First-principles data

[CHGNet 0.3.0 (machine-learned potential)] tetragonal Ti2CaSrO6 (space group I-42m, tetragonal), under uniaxial strain of -1% in the [110] direction: cell volume per atom = 11.9 Å³/atom
[Tersoff (force field)] trigonal CSi3 (space group P3m1, trigonal), under uniaxial strain of -0.5% in the [0001] direction: strain energy per atom = 0.325 meV per atom, uniaxial tensile stress (negative in compression) = -1.433 GPa
[GGA-PBEsol] hexagonal PbHgTi4C2 (space group P-6m2, hexagonal): N(E) within ~0.2 eV of EF = 0.407 states/eV per atom
[GGA-PBEsol] monoclinic AlIn4P3Sb2 (space group Cm, monoclinic): calculated energy gap = 0.00 eV
[LDA] hexagonal SbTaP2I2 (space group P-6m2, hexagonal), under 0.5 GPa pressure: N(E) within ~0.2 eV of EF = 0.418 states/eV per atom
[MACE-MPA-0 (machine-learned potential)] orthorhombic Cu3Ni (space group Pmmm, orthorhombic), -1.2% biaxial strain parallel to (001): strain energy per atom = 2.784 meV per atom, average in-plane stress (tensile positive) = -3.213 GPa
[MACE-MPA-0 (machine-learned potential)] orthorhombic AlGa3Ti4 (space group Pmmm, orthorhombic): Hill-averaged shear modulus GH = 70.95 GPa, Hill Young's modulus EH = 178.5 GPa
[GGA-PBE] rhombohedral NbKS3 (space group R3m, rhombohedral): calculated energy gap = 0.50 eV